{"formula": "polar orthorhombic ZrO2 (space group Pca2₁)", "case": "(111)-oriented film, -1% biaxial strain", "xc": "r2SCAN meta-GGA", "remark": "not checked against measurements", "direction-averaged clamped-strain static permittivity": 25.0, "film k value (static, out-of-plane, fixed strain)": 25.8, "one third of the trace of the optical dielectric tensor": 5.05, "clamped static relative permittivity along a (long axis)": 21.3, "clamped static relative permittivity along b": 26.8, "ε_33^S (static, polar axis c)": 26.8}
{"formula": "Al(CH3) + H → Al + CH4 (all species adsorbed on Mo(110))", "xc": "r2SCAN+rVV10//rev-vdW-DF2", "remark": "this method puts whole depositions too far uphill", "reaction energy for separately adsorbed reactants and products [eV]": 0.83}
{"formula": "SiFCH3/TaSi2(10-12) (Si-terminated)", "xc": "rev-vdW-DF2", "total net Bader charge summed over the adsorbate atoms [e]": -0.02, "change in work function due to adsorption of one adsorbate per 1.53 nm² [eV]": -0.13, "highest harmonic wavenumber of the adsorbate [cm⁻¹]": 3031}
{"formula": "monoclinic β-Ga2O3 (C2/m) with 4.17% of the Ga atoms replaced by Ge (1.6×10²¹ cm⁻³)", "case": "periodic neutral impurity centers of C_1h symmetry, 4 O in the first coordination shell, pristine r2SCAN lattice vectors, non-SOC calculation", "xc": "r2SCAN meta-GGA", "remark": "not checked against measurements; another form is close in energy, and other methods may prefer it", "number of free electrons donated by each dopant atom": 1}
{"formula": "amorphous phase of In-Ga-Zn-O with 1:1:2 cation stoichiometry", "case": "O atom (bonded to 1 In and 3 Zn; 3.27 Å from the defect) at an O vacancy (charge 0; the missing O was bonded to 1 In, 1 Ga and 2 Zn; nearest metals Ga at 1.7 Å, Zn at 1.7 Å, In at 1.8 Å, Zn at 2.3 Å and In at 3.4 Å)", "xc": "r2SCAN meta-GGA", "remark": "such values missed their lab check; a learned potential made the glass", "nuclear quadrupole coupling constant C_Q of ¹⁷O [MHz]": 3.61, "EFG asymmetry parameter η": 0.28}
{"formula": "atomic Cu adsorbed on Al-terminated θ-CuAl2(001) precovered with 10.9 Al per nm²", "case": "cell cross-section 1.46 nm^2", "xc": "rev-vdW-DF2", "remark": "this method missed its lab check on clean surfaces; the surface itself rearranges", "ΔΔE_ads vs. clean surface (positive = weaker binding) [eV]": -0.81}
{"formula": "InGaZnO4", "sg": "P2/m", "case": "vacancy of Ga next to interstitial H, with its cations ordered, net spin 1 μB at charge +1 and 0 μB at charge 0", "xc": "r2SCAN meta-GGA", "remark": "one charge is never the lowest (negative U); the spin is unsure; from an extrapolated curve; such values missed their lab check", "Franck–Condon relaxation energy in charge state +1 after a vertical transition from charge state 0 [eV]": 0.71, "S_HR in charge state +1, from the geometry of charge state 0": 24}
{"formula": "Ni(iPr-amd)2 adsorbed on Ni/Si-terminated NiSi(111) precovered with 2.6 H per nm²", "case": "1.54 nm² cell, iPr-amd: N,N'-diisopropylacetamidinate", "xc": "optB88-vdW//rev-vdW-DF2", "remark": "the same calculation in rev-vdW-DF2 missed its lab check on clean surfaces; the surface itself rearranges; the layer rearranges into a higher form than its reference, and a lower one may exist", "energy of adsorption (negative = exothermic) [eV]": -3.13}
{"formula": "Ru(0001)-(2×2) with 0.25 ML of O in hcp sites", "case": "C atom (bonded to 3 H and C) of intact adsorbed RuCpEt(CO)2, surface coverage 0.99 nm⁻²", "xc": "RPBE ΔSCF on r2SCAN+rVV10 geometries", "remark": "its lab check passed, but had no case like this; at best metastable, as a reacted form is lower; the hole is probably overscreened in this small cell", "E_B(C 1s) (E_F = 0, calibrated to one experimental line) [eV]": 284.70}
{"formula": "scandium aluminum nitride (ScAl7N8)", "sg": "No. 8", "case": "Ti_{Sc} defect, ordered alloy", "xc": "r2SCAN meta-GGA", "Q_Bader(Ti), q = +1 [e]": 2.05, "Q_Bader(Ti), q = 0 [e]": 1.79, "Q_Bader(Ti), q = -1 [e]": 1.48}
{"formula": "gas-phase dissociative ionization e⁻ + Zr(NHMe)4 → Zr(NHMe)3⁺ + NHMe + 2 e⁻", "xc": "r2SCAN-D4//ωB97X-D3(BJ)", "remark": "not checked against measurements", "thermochemical onset at 0 K [eV]": 9.02}
{"formula": "cyclo[C(CH3)(NCH3)N(CH3)Si] adsorbed on Ir(111)", "xc": "rev-vdW-DF2", "total net Bader charge summed over the adsorbate atoms [e]": 0.81, "change in work function due to adsorption of one adsorbate per 1.03 nm² [eV]": -1.50, "highest harmonic wavenumber of the adsorbate [cm⁻¹]": 3013}
{"formula": "gas-phase ion-pair formation e⁻ + SiBr(OMe) → Si(OMe)⁺ + Br⁻ + e⁻", "xc": "PBE0-D3(BJ)//ωB97X-D3(BJ)", "remark": "not checked against measurements", "thermochemical onset at 0 K [eV]": 7.03}
{"formula": "Si–N bond cleavage by aqueous H2PO4⁻ in the silicon nitride cluster model Si(NH2)3-NH2", "case": "explicit solvation by 3 further H2O, 1 mol/L etchant, second pathway other than the lowest identified, proceeding associatively", "xc": "LC-ωPBE-D3(BJ)/SMD//B3LYP-D4", "remark": "this method missed its lab check; ωB97M-V's Si-N barriers are far below those from measured etch rates", "activation free energy at 25 °C (largest rise from the reactants or any earlier minimum) [kJ mol⁻¹]": 29.3}
{"formula": "hydrolytic scission of the Si–Si bond of the silicon model cluster SiH2(SiH3)-SiH3 in water with assistance from ethylenediamine (EDA)", "case": "with 3 extra explicit water molecules and 1 M etchant, via an associative route", "xc": "B3LYP-D4/C-PCM", "remark": "this method missed its lab check", "Gibbs free energy rise ΔG (25 °C, between the two barrier-defining points of ωB97M-V) [kJ mol⁻¹]": 90.0}
{"formula": "4H-SiC (P63mc) at a substitutional Sb doping level of 7.6×10²⁰/cm³ (1.56% of C lattice sites)", "case": "periodic array of neutral dopants, site beside 4 Si (hexagonal), at the undoped r2SCAN lattice, site symmetry 3m", "xc": "r2SCAN meta-GGA", "remark": "not checked against measurements; another form is close in energy, and other methods may prefer it", "change in the Fermi level's height above the CBM on including SOC (rigid bands of the undoped host filled with as many electrons) [eV]": 0.000}